Simulation summary

Task: estimate the r2SCAN result for Na2BeSi5O12 in C2.
Answer: heat of formation -2.87 eV/atom